First-principles data

Task: estimate the optB88-vdW result for a magnesium atom occupying a titanium lattice site (site 1 of 2) in monoclinic TiHfSi₃Ge (Cm) (1 in 4).
Answer: DOS within ~0.4 eV of EF 0.254 states/eV per atom

Task: estimate the PBEsol result for the neutral phosphorus self-interstitial in orthorhombic ordered RuP₀.₅Sb₀.₅ (Pmn2₁) (32-atom cell).
Answer: DOS within ~0.4 eV of EF 0.511 states/eV per atom

Q: What does PBE give for orthorhombic Sn₂Au (Pbca)?
A: The DOS within ~0.4 eV of EF is 0.348 states/eV per atom.

Q: What does AM05 give for a molybdenum atom occupying a rhenium lattice site in triclinic ReW₆ (P-1) (1 in 4)?
A: The DOS within ~0.4 eV of EF is 0.591 states/eV per atom.